Simulation summary

At the PET-MAD, by classical dynamics level, Na3AlF6 (P21/c) (element: Na, temperature: 600, vacancies: 2) shows a Na diffusion activation energy Ea (2% of Na sites vacant, MD with a universal MLIP) of 0.56 eV.